DFT results

Crystal & Space group & Method & Modulus of rigidity [GPa] & Tensile modulus [GPa] \\
\hline
Zn2SiSe4 & I-4 & DFT-r2SCAN & 28 & 70 \\
ZnCd2Hg2Se5 & C2 & r²SCAN+rVV10 & 16 & 44 \\
MgLi4Ge & P-3m1 & DFT-r2SCAN & 22 & 53 \\
NaCl-type ZrAs & - & DFT-r2SCAN & 67.8 & 172 \\